## wurtzite CdS (P63mc), H on S's site
r²SCAN+rVV10 results
nearest-neighbour H–Cd distance, charge state +1: 1.92 Å
off-center displacement of H (charge state +1): 0.68 Å
nearest-neighbour H–Cd distance, charge state -1: 1.80 Å
off-center displacement of H (charge state -1): 1.64 Å